Simulation summary

DD-PBE0 on HSE06 geometries predicts that Be_Si-B_C in 4H-SiC (4H polytype, charge -2, spin 1/2, on the hexagonal site of Si and the quasi-cubic site of C, about Cs symmetry, nucleus: B with 3 Si at 1.91 Å and 1 Be at 2.12 Å, part of the defect and with the most spin) has an a_iso(¹¹B) of 68.4 MHz, a dipolar hyperfine coupling T of ¹¹B (A∥ = a_iso + 2T) of 30.4 MHz, a C_Q(¹¹B) of 2.16 MHz and a Voronoi spin population of the atom of 0.478 electrons.
HISS gives the oxygen vacancy (V_O) close to the interface of indium-terminated InP(001) with HfO₂ (3.3 Å into the amorphous HfO2 from interface 1, the upper cation-terminated (001) face of InP against HfO2, at a site bonded to 4 Hf) (remark: one site in one model; one charge is only metastable; not converged with the cell's size; a lower structure may be missing; the same calculation in HSE06 missed its lab check) a (+2/+1) charge transition level above the VBM of InP of 5.05 eV and a (+2/0) charge transition level above the VBM of InP of 3.63 eV.
harmonic transition-state theory on RPBE//rev-vdW-DF2 gives the reaction AlI3* → AlI2* + I* on Al-terminated γ-TiAl(110) precovered with 8.8 CH3 per nm² (cell cross-section 1.37 nm^2) (remark: the layer has a lower arrangement that the search missed; the barrier may be too high, as the path starts above the reactants' lowest state; the saddle has no imaginary mode on a rigid slab; the surface itself rearranges; the search may have missed a lower arrangement of the layer; may include a further rebuilding of the surface; the layer is metastable; may be too fast, as any rise to the separated fragments isn't counted) a common logarithm of the reaction probability per surface collision from the gas phase at 300 °C, layer blocking not included of -28.4.
PBEsol gives the band of the C-C stretch of CH bonded to two C and Mg (the lower in wavenumber of 2 such; one mode per cell) at the reacting site after the step O-SiMe3* + MgCp2 → O-Mg(C5H5)* + Si(C5H5)Me3 (earlier: SiMe3(NMe2) binds at O-H and loses NMe2 as HNMe2) on alpha-cristobalite SiO₂ (101) surface carrying 4.9 × 10¹⁴ single silanols/cm² (supercell cross-section 1.6 nm²) (remark: the product may have lower forms) a mean length of the bonds involved in the stretch of 1.422 angstrom.
HSE06-D3(BJ)//r2SCAN+rVV10 with a ωB97M-V cluster correction predicts that the etch step (*Si)2(*SiH)Si• + IF5(g) → (*Si)2(*SiH)SiF + IF4(g) (the dangling bond taking F from IF5) on (2×1) Si(100) with one hydrogen atom chemisorbed on each atom of the surface dimers (supercell cross-section 1.18 nm²) (remark: r2SCAN+rVV10 missed its lab check on barriers; semilocal DFT tends to lower or remove radicals' barriers) has an energy barrier from the adsorbed reactants to the transition state of 0.41 eV and an energy of the transition state with respect to the infinitely separated reactants of 0.05 eV.
RPBE on rescaled r2SCAN geometries gives interstitial O paired with Ge substituting for Cu in Cu (space group Fm3̄m) (supercell size: 108 sites) (remark: not checked against measurements; may not be converged with the k-mesh) an E_b of the most stable configuration found (E_b > 0 for attraction) of 0.017 eV.
spin-polarized r2SCAN+rVV10 on geometries relaxed without spin gives a wurtzite-phase Al₀.₆₇Sc₀.₃₃N(0001) layer between two molybdenum (110) contacts held at the same potential (8 cation planes thick, ordered alloy with zigzag chains of the rarer cation, bcc Mo strained to fit the film, single domain, with Y in place of all the outermost cations at its top interface) (remark: not checked against measurements; an interface reacted; an energy is sensitive to spin) an energy asymmetry between the polar states, E(P_up) − E(P_down) of 0.12 J m-2.
RPBE gives the Si vacancy on Ni/Si-terminated δ-Ni2Si(011) (bulk-truncated surface, most stable termination) (remark: not checked against measurements; a lower form of the defect may exist; may depend on the cell's size; this ideal face wouldn't be stable in equilibrium) an effective formation energy at 300 °C relative to the stoichiometric bulk crystal of -0.18 eV.
HSE06 gives the Hg_Ga defect in alpha-GaN (charge +1, spin 1, about Cs symmetry, nucleus: Ga with 4 N at 1.93 to 1.96 Å, 3.92 Å from the atom with the most spin, mean of 2 alike) a ⁶⁹Ga quadrupole coupling constant of -9.47 MHz, a quadrupolar asymmetry parameter η_Q of 0.82, a Voronoi spin population of the atom of 0.001 electrons, a spin-up minus spin-down s occupation in the atom's PAW sphere of -0.002 electrons and an atomic d spin population ρ_d (PAW sphere) of 0.004 electrons.
PBEsol on r2SCAN geometries predicts that vacancy-mediated Re diffusion in Ru₂Al₃ (space group I4/mmm) (substituting for Al, as a complex with a vacant Al site) (remark: not checked against measurements; activation energies built on it missed their lab check) has a migration barrier within the (001) plane of 1.18 eV, an upper limit on the migration energy for diffusion in all three dimensions of 4.01 eV and a highest saddle-point energy for solute jumps, relative to the most stable solute–vacancy pair of 1.18 eV.
r2SCAN predicts that an excess oxygen atom in a-Ru₈₀P₂₀ (mean across simulation boxes, uncorrected for zero-point motion) (remark: not checked against measurements; a most stable site has a host atom moved to another place, and a lower one may have been missed; a learned potential made the glass) has an energy change per atom on dissolving from triplet O₂ gas into the most stable site of -0.71 eV.
r2SCAN gives Y on Hf's site next to a vacancy of O in HfSiO4 (space group I41/amd) (in its lowest form at each charge) (remark: the pair may not be bound; not checked against measurements) a defect relaxation volume in charge state -2 at E_F = E_VBM of 7.1 Å^3 and a relaxation volume at charge -2, Fermi level at the bottom of the conduction band of -0.9 Å^3.
r2SCAN+rVV10 gives the reaction Cl(g) → Cl(surface) on Co(0001) surface carrying 14.3 adsorbed chlorine atoms per nm², with no termination before adsorption (0.63 nm^2 surface supercell) (remark: this method missed its lab check; a rebuilt layer, which a real surface needn't reach) a cumulative average reaction energy up to this coverage, starting from zero of -3.19 eV.
PBEsol gives LiF (space group Fm3̄m) (stretched along [100], otherwise unconstrained) (remark: past the first instability in r2SCAN) a true axial stress σ_t under 10% tensile strain of 5.70 GPa, a true axial stress σ_t under 12.5% tensile strain of 6.15 GPa, a true axial stress σ_t under 15% tensile strain of 6.40 GPa, a true axial stress σ_t under 17.5% tensile strain of 6.47 GPa, a true axial stress σ_t under 20% tensile strain of 6.41 GPa and a true axial stress σ_t under 22.5% tensile strain of 6.26 GPa.
transition-state theory on RPBE with r2SCAN+rVV10's prefactor predicts that an isolated Pd adatom on Ir(111) (remark: the same calculation in r2SCAN+rVV10 missed its lab check on barriers) has a jump rate per path along the easiest diffusion direction at 25 °C of 3.3e+09 s⁻¹, a jump rate per path along the easiest diffusion direction at 100 °C of 1.2e+10 s⁻¹ and a jump rate per path along the easiest diffusion direction at 250 °C of 5e+10 s⁻¹.
LAK on r2SCAN geometries predicts that an O atom (bonded to 3 In and 1 Zn; 3.54 Å from the defect) at interstitial H (charge -1; as a hydroxyl; nearest metals Zn at 2.3 Å, Zn at 2.5 Å, In at 2.8 Å, Zn at 3.3 Å and In at 3.3 Å) in amorphous In-Zn-O with In:Zn = 1:1 (remark: such values missed their lab check; a learned potential made the glass; it may ionize in a larger cell; metals trap two of the electrons, and in HSE06 such forms are almost never as stable as charge +1) has a ¹⁷O C_Q of 1.11 MHz.
HSE06 predicts that Zr on Hf's site next to a vacancy of O in monoclinic HfO2 (space group P21/c) (charge +1, spin 1/2, on the O site with 3 Hf at a mean 2.08 Å, about C1 symmetry, nucleus: Hf with 6 O at 2.03 to 2.22 Å, 3.43 Å from the atom with the most spin) has a Voronoi spin population of the atom of 0.183 electrons, a spin-up minus spin-down s occupation in the atom's PAW sphere of 0.002 electrons, a local p-channel spin population (PAW-sphere projection) of 0.005 electrons and an atomic d spin population ρ_d (PAW sphere) of 0.081 electrons.
PBEsol on HSE06 geometries predicts that P_Si-C_N in sinoite (Si₂N₂O) (charge +1, spin 1/2, about C1 symmetry, nucleus: Si with 1 O at 1.62 Å, 2 N at 1.71 to 1.72 Å and 1 C at 1.83 Å, 1.83 Å from the atom with the most spin, mean of 2 alike) has a Voronoi spin population of the atom of 0.008 electrons.
r2SCAN predicts that the 11 O atoms (those within 4 Å of the defect) at an O vacancy (charge +2; the missing O was bonded to 1 Ga and 3 Zn; nearest metals Ga at 2.1 Å, Zn at 2.4 Å, Zn at 2.4 Å, Zn at 2.6 Å and Zn at 3.3 Å) in amorphous Ga-Zn-O with Ga:Zn = 1:2 (remark: not checked against measurements; a learned potential made the glass; includes a lasting rearrangement of the glass; without the cell's charged background, about 0.2 eV higher per unit of positive charge) has a mean O 1s binding energy shift in the initial-state approximation, relative to the same atoms without the defect of -0.02 eV.
r2SCAN on HSE06 geometries predicts that the Mo_Ti defect in antiferrodistortive SrTiO₃ (charge +1, spin 1/2, about C1 symmetry, nucleus: O with 1 Mo at 1.86 Å, 1 Ti at 2.14 Å and 2 Sr at 2.69 to 2.73 Å, 1.86 Å from the atom with the most spin) (remark: some of the distortion may be the host's own; in a test radical the isotropic part was over 25% off the all-electron value) has a ¹⁷O isotropic hyperfine coupling constant of 2.97 MHz and a ¹⁷O dipolar hyperfine coupling T (A∥ = a_iso + 2T) of -1.45 MHz.
r2SCAN on r2SCAN+rVV10 geometries gives one H2 molecule in CaMgSi₂O₆ in non-crystalline form (site of lowest insertion energy in one supercell, nearest atom of the unperturbed glass 2.62 Å from its center, tightest contact H–O 2.38 Å) (remark: not checked against measurements; a learned potential made the glass) a dissolution energy (referenced to the free gas, negative if favorable) of 0.03 eV.
ωB97X-D3(BJ) predicts that the transition state of the gas-phase abstraction Ir(EtCp)(CO)2 + OH → Ir(cyclo[C(CHCH3)CHCHCHCH])(CO)2 + H2O (doublet path) has a magnitude of ν_imag of 727 cm^-1, an overall charge on the first reactant's atoms by Hirshfeld (stockholder) partitioning of 0.14 e and a net unpaired spin population on the atoms from the first reactant of 0.33.
r2SCAN gives PdSi (space group Pnma) (MnP-type, b < a < c, uniaxial tension along [001], all other stress components relaxed) a true axial stress σ_t under 15% tensile strain of 11.7 GPa, a true axial stress σ_t under 17.5% tensile strain of 11.5 GPa and a true axial stress σ_t under 20% tensile strain of 9.72 GPa.
HSE06 predicts that interstitial H near the interfaces of the HfO₂/SiO₂ stack on Si(001) (4.8 Å into amorphous HfO₂ from interface 2, the first SiO₂/HfO₂ interface, bonded to 1 O at charge +1 and to 3 Hf at charge -1) (remark: one site in one model; this method missed its lab check) has a thermodynamic charge-state transition energy (+1/-1) from the top of the silicon valence band of 0.20 eV, an E_CBM(Si) − ε(+1/-1) of 0.93 eV, a trap energy E_T − E_V for the +1/-1 transition, with respect to the a-SiO₂ valence band of 3.74 eV, an energy from the +1/-1 transition level up to the amorphous SiO₂ CBM of 3.73 eV, a trap energy E_T − E_V for the +1/-1 transition, with respect to the a-HfO₂ valence band of 3.42 eV and an energy from the +1/-1 transition level up to the amorphous HfO₂ CBM of 2.13 eV.